Computed values

We ran DFT-r2SCAN on NaCrTe2 [R-3m, #166] (remark: doubtful: the cell is unstable against strain in DFT) and found that its C11 is 57.50 GPa, its C12 is 15.42 GPa, its C13 is 14.64 GPa, its C33 is 100.9 GPa and its C44 is -11.33 GPa.